DFT results

CdI2-type hafnium disulphide / MS2 (remark: doubtful: it includes the strain energy of another functional's geometry) / formation energy: -1.7 eV/atom
AgInI2 (I4/mcm) / WC / hole eff. mass (directional harmonic avg.): 0.325 m_0
InGa4As4Sb (R3m) / PBEsol / single-crystal elastic constant C44: 31.01 GPa / Hill-averaged Poisson ratio: 0.267 / Vickers hardness HV from an empirical formula: 5.096 GPa / longitudinal sound velocity vl (polycrystalline): 4.424 km s⁻¹ / polycrystalline shear wave velocity: 2.495 km s⁻¹ / ΘD (elastic): 282.7 K
ScZrRu3Ni3 (P-4m2) / PBEsol / formation energy: -0.2 eV/atom
In2GaN3 (P3m1) / PBEsol+D3 / calculated HOMO-LUMO energy gap ΔEHL: 0.000 eV
silver thioarsenite (Ag3AsS3) (R3c), Sb incorporated on the As sublattice, on 1 of 4 sublattice sites / PBE (remark: doubtful: it includes the strain energy of another functional's geometry) / energy of substitution: -0.2 eV
stannite-type Cu2CdSnTe4, Pd incorporated on the Cu sublattice, on 1 of 8 sublattice sites / SevenNet-l3i5 (machine-learned potential) / energy of substitution: -0.2 eV
cristobalite-type BPO4 (I-4), Si substituting for B, 1 in 5 / optB88-vdW / net spin magnetisation per cell: 1 μB / maximum spin magnetic moment on a single atom: 0.394 μB
BaZrAl4Si2Ge2 (P2/m) / vdW-DF-C09 (remark: doubtful: the k-mesh, or the interpolation on it, may be too coarse) / density of states within about 0.4 eV of the Fermi energy: 0.371 states/eV per atom
γ-HMnO2, neutral H vacancy, 32-site supercell, all Δμ = 0 relative to the elemental phases / r2SCAN / formation enthalpy: 1.5 eV
Ni3Cu3Sn2 (Pmm2), Pt incorporated on the Cu sublattice (site 2 of 2), on 1 of 12 sublattice sites / PBEsol / energy of substitution: -0.6 eV
Sn3Si3N8 (Pm), neutral Si-on-Sn antisite (site 2 of 3), 28-atom cell / HSE06@PBE / calculated widest band gap in the vicinity of the Fermi level: 2.965 eV / calculated HOMO-LUMO energy gap ΔEHL: 2.965 eV
tetragonal rutile stannic oxide, biaxially strained by +3% in the (001) plane / LDA / a-axis length: 4.872 Å / unit cell dimension c: 3.131 Å; vs expt.: unstrained SnO2 (tetragonal, P42/mnm): a = 4.738, c = 3.187 Å
(11-20)-oriented CdPb surface (P-6m2), 10.2 Å thin film / PET-OMat-S (machine-learned potential) / E_surf: 0.2 J/m^2
BiSbS3 (Cm), atomically thin sheet, 1-layer / PBEsol+D3 / E_vac − E_VBM: 6.1 eV
rock-salt indium(III) nitride / PBE (remark: doubtful) / density of states within about 0.4 eV of the Fermi energy: 0.037 states/eV per atom
tetratantalum hafnium pentacarbide (HfTa4C5) (C2/m), (100) face, 9.1 Å thin film / PBEsol / E_surf: 4.0 J/m^2
(110)-oriented B2 ruthenium aluminide surface, 6.3 Å thin film / MACE-MPA-0 (machine-learned potential) / E_surf: 2.3 J/m^2
Li3As (P6/mmm), (11-20) surface, 9.0 Å film / PBE / E_surf: 0.5 J/m^2
Si3Ge5 (Cm) / MS2 / calculated energy gap: 0.6 eV
MnAs (Pnma), (100) surface, 10.8 Å film / PBE / density of states within about 0.2 eV of the Fermi energy: 0.502 states/eV per atom / spin polarization near the Fermi level: -26.07 % / maximum spin magnetic moment on a single atom: 3.410 μB
(10-10)-oriented NiAs-type titanium(II) sulfide surface, 11.0 Å thin film / LDA / electron work function: 4.3 eV
(0001)-oriented ilmenite nickel titanium oxide surface (R-3), 4.5 Å thin film / PET-OMat-S (machine-learned potential) (remark: not the ground state) / E_surf: 1.8 J/m^2
aluminium phosphide (AlP), slab cut parallel to the (110) plane, roughly 8 Å in thickness, outermost P sites occupied by Sb / HSE06 / calculated Eg (direct): 1.071 eV